Crystal	Symmetry	System	Method	Remark	Result
CsCl-type CoSi	Pm-3m	-	PBEsol	-	atomic volume 10.4 Å³ per atom
monoclinic Sn2CoCu3Ag2	Pm	external pressure of 6 GPa	PBEsol	-	near-Fermi-level density of states (DOS, window half-width ≈ 0.2 eV) 0.490 states/eV per atom
rhombohedral Ga6InAs7	R3m	(0001) in-plane biaxial strain of -2.4%, no out-of-plane cell relaxation	HSE06	-	calculated band gap Eg 1.16 eV
monoclinic CuLiRbAs	P2_1/m	-	vdW-DF-cx	-	calculated direct band gap 0.913 eV
triclinic BiSr2SbO2S3	P-1	ordered P-1 structure with 80% unlike-atom pairs	PBEsol	doubtful: it relaxed to a cell whose proportions differ from the given one's by over 8%	atomic volume 21.7 Å³ per atom
Si13C	Imm2	at 15 GPa	GAM	-	calculated band gap Eg 0.00 eV
FePtAuCu	I-4m2	-	PBEsol	-	mass density 15.34 g cm⁻³; nearest-neighbor distance averaged over all atoms 2.669 Å; unit-cell parameter a 3.893 Å; length of lattice vector c 7.308 Å; average Au-site bond length (12 nearest neighbors) 2.697 Å
hexagonal SnCu2Zr	P6_3/mmc	-	PET-OMat-S (machine-learned potential)	-	bulk modulus B0 115 GPa
Heusler Co2FeGe	Fm-3m	under biaxial strain of -3% in the (110) plane	PBEsol	-	atomic volume 10.9 Å³ per atom
rhombohedral Si5CSn4	R3m	external pressure of 6 GPa	PBEsol	-	atomic volume 21.7 Å³ per atom
rhombohedral Hg2Mg3STe4	R3m	uniaxial strain ∥ [1-100]: +2%	WC	-	total energy per atom referenced to zero strain 1.527 meV/atom; uniaxial stress (+ tensile, − compressive) 0.799 GPa
orthorhombic FeV11	Immm	-	HSE06	-	calculated band gap Eg 0.00 eV